First-principles data

## Sc6TeS12 (R-3, No. 148)
SOGGA results
formation energy from the elements: -1.41 eV per atom